compound  system  theory  remark  net Bader charge of the carbon atom in the ground state [e]  final-state partial charge on C from Bader analysis, including the charge of the core hole [e]  increase in the adsorbate's Bader electron population with the core hole (an overestimate of the charge transfer)
non-crystalline SiO2 carrying 4.1 OH per nm² of surface  C atom (in C7H18NSi, which has no bond to the surface; bonded to 2 H and 2 C; one of 2 alike) of reacted trimethyl(pyrrolidino)silane (turned into C7H18NSi (with H from the slab, with no bond to the surface)), surface concentration Γ = 0.69 nm⁻²  r2SCAN on r2SCAN+rVV10 geometries  one small patch, and a learned potential made the glass; the surface is metastable, as it has a lower form; other products may be lower  0.03  -1.07  0.06
O-precovered Ru(0001) (0.25 ML, hcp sites, 2×2)  C atom (in C2H6N; bonded to 3 H and N; C-N 1.46 Å) of the adsorbed product of the step SiMe3(NMe2) → SiMe3* + NMe2*, surface concentration Γ = 0.99 nm⁻²  r2SCAN on r2SCAN+rVV10 geometries  the product may have lower forms  0.30  -0.77  0.55